Computed values

breakdown of Mo(PF₃)₆* into Mo(PF₃)₅* and PF₃* on an Mo(110) surface carrying a preadsorbed I layer of 3.4 atoms per nm², simulation cell of 1.75 nm² in the surface plane by RPBE//rev-vdW-DF2 (remark: this method puts whole depositions too far uphill; a ligand is bound by another atom than usual; an adsorbed state may be short-lived) => reaction energy with each species adsorbed separately 0.71 eV
body-centered cubic tungsten, vacancy-mediated niobium diffusion on the tungsten sublattice, path: the lowest for long-range travel by r²SCAN (remark: the same calculation in PBEsol missed its lab check) => migration volume (positive if pressure raises the barrier) 0.8 Å³, biaxial strain sensitivity of the activation energy for migration, (110) plane, tension positive, signed minimum over orientations -75 meV/%, strain derivative of the migration barrier for biaxial strain in the (110) plane (tensile positive), maximum over orientations 45 meV/%, smallest signed change in migration barrier per unit tensile strain over all orientations, uniaxial stress along [100] -9 meV/%, largest (most positive) strain coefficient of the migration energy among orientations, under uniaxial tension along [100] -4 meV/%
gaseous V(OH)(OEt)3, name: triethoxo(hydroxo)vanadium by ωB97X-D3(BJ) => lowest Hirshfeld spin population on one ethoxo ligand 0.00, highest Hirshfeld spin population on one ethoxo ligand 0.03
wurtzite ZnO in P63mc, Ag on Zn's site next to a vacancy of O, charge +2, spin 1/2, about Cs symmetry, nucleus: O with 3 Zn at 1.98 to 2.01 Å and 1 Ag at 2.13 Å, 2.13 Å from the atom with the most spin by PBEsol on HSE06 geometries => isotropic hyperfine interaction with the oxygen-17 nucleus -39.5 MHz, uniaxial hyperfine constant b of the oxygen-17 nucleus (A∥ = a + 2b) -31.7 MHz, quadrupolar coupling constant χ of oxygen-17 -3.54 MHz, net spin within the atom's Voronoi cell 0.201 electrons
θ-alumina in C2/m, Hf_Al–Si_Al pair, charge +1, spin 1/2, on the Al site with 4 O at a mean 1.77 Å and the Al site with 6 O at a mean 1.93 Å, about Cs symmetry, nucleus: O with 2 Al at 1.76 to 1.81 Å and 1 Hf at 2.04 Å, 2.04 Å from the atom with the most spin, mean of 2 alike by r2SCAN on HSE06 geometries (remark: this charge is never the stable one) => quadrupolar coupling constant χ of oxygen-17 -1.26 MHz, net spin within the atom's Voronoi cell 0.078 electrons
amorphous In-Ga-Zn oxide (In:Ga:Zn = 1:4:1), O atom (neighbours Ga at 1.81 Å (which has 4 O), Zn at 1.88 Å (4 O), Zn at 2.05 Å (4 O); 2.63 Å from the defect) at an O vacancy (charge +2; the missing O was bonded to 2 In and 1 Ga; nearest metals In at 2.3 Å, Ga at 2.7 Å, In at 2.8 Å, Ga at 3.1 Å and Ga at 3.3 Å), 1 eV broadening, energy scale calibrated to ZnO's measured peak by r2SCAN with a full core hole (remark: not checked against measurements; a learned potential made the glass) => O K-edge absorption cross section at the 1st of 4 peaks 1.04 Mb, oxygen K-edge photoabsorption cross section at peak 2 of 4 0.84 Mb, absolute height of the 3rd of 4 oxygen K-edge absorption peaks 0.44 Mb, σ_peak (O K-edge, peak 4 of 4) 0.48 Mb
aqueous-phase TS1 for cleavage of the Al-O bond of the Al₂O₃ cluster model AlCl₂(H₂O)-OAl(OH)₂(H₂O) by H₂O₂, with the O-O bond of H₂O₂ conserved, 3 further explicit waters, etchant at 1 mol/L, a path on which the metal first binds the new group; at this point: Al-O forms and H transfer by ωB97M-V/SMD//B3LYP-D4 => WBI of the Al–O bond to the leaving group 0.47, IAO atomic charge at the Al centre 1.22 e, IAO atomic charge on the departing O atom -0.88 e, Wiberg bond index (WBI) for the incipient Al–O bond 0.13
hfac* + NH₃* → Hhfac* + NH₂* on Ir(100), Hhfac: hexafluoroacetylacetone (enol), hfac: hexafluoroacetylacetonate by RPBE//rev-vdW-DF2 (remark: a lower minimum lies just before the saddle) => transition-state energy relative to the separately adsorbed reactants 1.01 eV
wet-chemical Ge-Si bond oxidation in SiGe (GeH(OH)₂-SiH₃ cluster) by aqueous H₂O₂ containing HF, +3 explicit H2O, [preassociated etchant] = 1 M, stepwise oxidation by ωB97M-V/C-PCM//B3LYP-D4 (remark: this method missed its lab check; B3LYP-D4 and ωB97M-V disagree, so the saddle may be misplaced; ωB97M-V's barriers for Ge and SiGe are far above those from measured etch rates) => Gibbs energy of activation at 25 °C taken as the largest increase from the reactants or any preceding minimum 72.3 kJ mol⁻¹, log10 k (Eyring, per bond, k in s⁻¹, 25 °C, 1 M preassociated etchant) 0.1
a single V adatom on Rh(111) by RPBE (remark: the same calculation in r2SCAN+rVV10 missed its lab check on barriers) => hopping barrier along the easiest diffusion direction 0.373 eV
monoclinic gallium oxide, K_Ga, charge +1, spin 3/2, on the Ga site with 4 O at a mean 1.84 Å, about C1 symmetry, nucleus: Ga with 6 O at 1.93 to 2.09 Å, 1.98 Å from the atom with the most spin by HSE (remark: a lower, rearranged state exists) => C_Q(⁶⁹Ga) 12.4 MHz, asymmetry parameter of the electric-field-gradient (EFG) tensor 0.41, net spin within the atom's Voronoi cell -0.008 electrons, s-projected spin magnetization within the atom's PAW sphere -0.005 electrons, p-orbital spin population in the atom's PAW sphere -0.008 electrons, N_d↑ − N_d↓ in the atom's PAW sphere 0.001 electrons
W(110)/w-Al₀.₆₇Sc₀.₃₃N(0001)/W(110) capacitor in short circuit, 8 cation planes thick, ordered alloy with zigzag chains of the rarer cation, bcc W strained to fit the film, abrupt single-domain model, polarized from bottom to top, with one N moved from the film's outermost layer into the electrode at the bottom interface, one per 83 Å², neutral cell, planes counted from the interface that the polarization points away from by r2SCAN+rVV10 (remark: not checked against measurements) => LDOS at E_F (cation plane 7) 0.0091 per eV per cation, LDOS at E_F (cation plane 8) 0.044 per eV per cation
reconstructed β-Si₃N₄(0001) surface, free of adsorbates, one impact of a neutral 5 eV H atom, normal incidence, aimed 0.1 Å from the highest Si atom, along a line passing 0.10 Å from Si 0.6 Å below the top and 1.66 Å from N at the top, slab at 0 K, depths measured down from the host's highest atom, negative above it by r2SCAN molecular dynamics (remark: one trajectory, not a mean) => E_kin of the slab at 12.2 fs 0.41 eV, E_kin of the slab at 14.3 fs 0.31 eV, E_kin of the slab at 56.2 fs 0.18 eV
clean (111) surface of gold, band of the antisymmetric N-C stretch of CH3 bonded to N (mixed with the rock of CH3 bonded to N; one mode per cell) at the reacting site after the step SiMe3(NMe2) → SiMe3* + NMe2*, lateral cell size 1.2 nm² by GGA-PBEsol (remark: such values missed their lab check in r2SCAN+rVV10; the real surface's full reconstruction is left out; the product may have lower forms) => vibrational frequency in the harmonic approximation 1142 cm^-1
amorphous InZnO_x (In/Zn = 1/3), Zn atom (neighbours O at 1.83, 1.85 and 1.88 Å; nearest metal Zn at 2.79 Å; 2.27 Å from the defect) at an O vacancy (charge +2; the missing O was bonded to 2 In and 2 Zn; nearest metals Zn at 2.3 Å, Zn at 2.4 Å, In at 2.5 Å, In at 2.6 Å and Zn at 2.9 Å) by HSE06 on r2SCAN geometries (remark: such values missed their lab check; a learned potential made the glass) => ⁶⁷Zn C_Q 63.8 MHz, EFG tensor asymmetry 0.19
aqueous conversion of [Te(H3SiO4)(OH)3] (seesaw, singlet, ligand bound by 1 O, protonated at O ×3) to [TeO(H3SiO4)(OH)(H2O)2] (square pyramidal, singlet, ligand bound by 1 O, protonated at O ×3), balanced by liquid water; ligand, in any protonation state: silicate by r2SCAN-D4/SMD//B3LYP-D4 with no outer waters (remark: not checked against measurements) => standard free energy change ΔG° at 25 °C 14.3 kJ mol⁻¹
amorphous GaZnO_x (Ga/Zn = 2/1), O atom (bonded to 3 Ga; to 3 Ga and 1 Zn without the defect; 2.04 Å from the defect) at interstitial H (charge +1; as a hydroxyl; nearest metals Ga at 2.3 Å, Zn at 2.5 Å, Zn at 2.5 Å, Ga at 2.9 Å and Ga at 3.1 Å) by r²SCAN (remark: not checked against measurements; a learned potential made the glass; without the cell's charged background, about 0.2 eV higher per unit of positive charge; with the core hole its sign may differ) => initial-state contribution to the O 1s binding energy shift from the average over O atoms in the defect-free film -0.17 eV, initial-state chemical shift of the O 1s XPS binding energy from the same atom's defect-free value 0.33 eV
reaction Co(tmeda)Cl2* → Co(CH3N(CH2)CH2CH2N(CH3)CH3)Cl2* + H* on Si-terminated CoSi2(111) precovered with 8.1 H per nm², 1.49 nm² cell, tmeda: tetramethylethylenediamine by harmonic transition-state theory on RPBE//rev-vdW-DF2 (remark: the layer has a lower arrangement that the search missed; the barrier may be far too high, as the path may not begin at the reactant's lowest pose; may be too fast, as any rise to the separated fragments isn't counted) => log10(reaction probability per collision from the gas) at 300 °C, site blocking by the layer ignored -22.6
H-terminated Si₀.₅Ge₀.₅(100)-(2×1) with one H per dimer atom, etch step (*Ge)2(*SiH)Ge• + CHF3(g) → (*Ge)2(*SiH)GeF + CHF2(g) (the dangling bond taking F from CHF3), periodic slab with a lateral area of 1.22 nm² by HSE06-D3(BJ)//r2SCAN+rVV10 (remark: this method missed its lab check on barriers; one random arrangement of the alloy; semilocal DFT tends to lower or remove radicals' barriers) => barrier height ΔE‡ above the adsorbed pre-reaction complex 1.69 eV, relative TS energy (separated reactants = 0) 1.51 eV, reverse activation energy relative to the adsorbed products 0.97 eV, overall energy barrier (largest increase from any state to a subsequent one, including desorption) 1.69 eV
gas-phase dissociation Cr(CO)4(CNMe) → Cr(CO)3(CNMe) + CO, CNMe: methyl isocyanide by r2SCAN-D4//ωB97X-D3(BJ) (remark: not checked against measurements) => bond strength (BDE, 0 K) 1.87 eV
polar orthorhombic (Pca21) HfO2 with Nd on 6.25% of the cation sites and compensating vacancies on 1.56% of the O sites, clamped to the polar phase's (111) plane at -2% biaxial strain, in its own lowest orientation, one quasi-random Hf30Nd2O63 cell by HSE06 on r2SCAN+rVV10 geometries (remark: not checked against measurements) => ΔE relative to the polar Pca2_1 film -1.1 meV per formula unit
interstitial carbon close to the interface of SiO₂ with the (1-100) face of 4H-SiC, 0.6 Å into the amorphous SiO2 from interface 2, bonded to 1 C + 1 O at charge +2, bonded to 1 C + 2 Si at charge -2, Fermi level at the VBM of 4H-SiC, against graphite by HISS (remark: one site in one model; not converged with the cell's size; not checked against measurements) => formation energy for a defect charge of -2 10.04 eV
amorphous indium gallium zinc oxide with an atomic ratio of In:Ga:Zn = 1:3:2, O atom (bonded to 1 Ga and 3 Zn; 3.99 Å from the defect) at an O vacancy (charge 0; the missing O was bonded to 1 In and 2 Ga; nearest metals Ga at 1.8 Å, In at 1.8 Å, Ga at 2.8 Å, Ga at 3.3 Å and Zn at 3.3 Å) by LAK on r2SCAN geometries (remark: such values missed their lab check; a learned potential made the glass) => NQCC C_Q for ¹⁷O 2.90 MHz
gaseous SiCl2I, name: dichloroiodosilyl radical by G0W0@ωB97X-D3(BJ)//ωB97X-D3(BJ) (remark: not checked against measurements) => binding energy of occupied level 7 counted down from the HOMO, degenerate levels counted once 12.7 eV, binding energy of occupied level 8 counted down from the HOMO, degenerate levels counted once 13.2 eV, binding energy of occupied level 9 counted down from the HOMO, degenerate levels counted once 13.7 eV, binding energy of occupied level 10 counted down from the HOMO, degenerate levels counted once 13.9 eV, binding energy of occupied level 11 counted down from the HOMO, degenerate levels counted once 14.6 eV, binding energy of occupied level 12 counted down from the HOMO, degenerate levels counted once 17.0 eV